We ran DFT (r2SCAN) on the tetragonal Ag<sub>3</sub>La<sub>5</sub>(110) surface (P4/mmm, #123) (13.3 Å thick layer) and found that its mean NN distance is 3.178 Å, its geometric slab thickness excluding atomic radii is 10.96 Å and its minimum distance between any two atoms is 3.070 Å. Measurements on ZrB2 (P6/mmm) find a work function of 3.67 eV (extrapolated to 0 K; increases linearly with temperature, thermionic emission). When the AlB2-type zirconium diboride(10-11) surface (10.8 Å thick layer) is calculated with hybrid DFT (HSE06), the work function Φ is 4.1 eV.